Static dielectric constant: theory against experiment

alpha-MnS (Fm-3m). Experiment gives 20 (α). Calculations give 22.6 with r²SCAN and HSE06 and 21.3 with r²SCAN+rVV10, with HSE06's ε∞.

marshite (CuI). Experiment gives 6.5. Calculations give 7.69 with DFT-LDA, 6.51 with PBE0, 7.05 with r2SCAN meta-GGA, 6.58 with HSE06 hybrid DFT and 6.95 with r²SCAN+D4.

B4 ZnO. In the lab it is 8.5 (300 K), 8.75 and 9 (300 K, bulk). Calculations give 8.1 with HSEsol, 9.67 with DFT-LDA, 8.43 with HSE06 hybrid DFT, 10.8 with DFT (PBE) and 10.4 with DFT (PBEsol).

orthorhombic Bi2SiO5 (Cmc21). In the lab it is 30 (orthorhombic). Calculations give 31.02 with DFT (PBEsol), 34.61 with r2SCAN meta-GGA, 35.4 with r²SCANh, 35.2 with r²SCAN+rVV10 and 34.2 with PBE0.